Crystal & Symmetry & System & Functional & Remark & CBM depth below vacuum [eV] \\
\hline
HgSnN2 (mercury tin nitride) & R3m, rhombohedral & (11-20) surface plane, 7.1-Å-thick slab & DFT (PBE) & - & 4.83 \\
ordered GaAs0.5P0.5 & Cm, monoclinic & (010) surface plane, 11.7-Å-thick slab & DFT (PBEsol) & - & 3.99 \\
In-Bi compound InBi & F-43m, cubic & (110) surface plane, 4.8-Å-thick slab & DFT (PBE) & - & 3.61 \\
SnGe2Se3 & Cm, monoclinic & (010) surface plane, 6.0-Å-thick slab & HSEsol & - & 3.89 \\
ordered Ge0.5Si0.5O2 & C2221, orthorhombic & (110) surface plane, 10.0-Å-thick slab & PBE0@PBE & - & 3.34 \\
M'-YTaO4 & P2/c & (010) surface, 5.4 Å film & HSE06@PBE & - & 2.26 \\
NiPS3 & C2/m & sheet, 1 layer & DFT (r2SCAN) & not the ground state & 4.83 \\
GaAlNAs & P3m1, trigonal & (11-20) surface plane, 7.0-Å-thick slab & DFT (PBE) & - & 4.02 \\